formula, symmetry, system, theory, remark, result
δ-AuSn, P63/mmc, -, DFT-LDA, -, N(E) within ~0.4 eV of E_F 0.333 states/eV per atom
Al3As2InSb2, Cmm2, -, MACE-MPA-0 (machine-learned potential), -, bulk modulus B_0 56 GPa
(110)-oriented ordered In0.5Ga0.5Se surface, P4/mmm, slab thickness = 8.5 Å, PBEsol+D3(BJ), doubtful: it includes the strain energy of another functional's geometry, surface energy 0.65 J/m^2
ZrSiO4, I41/amd, "(110) surface, 4.7 Å film", PBE0@PBE, -, calculated smallest direct gap 6.614 eV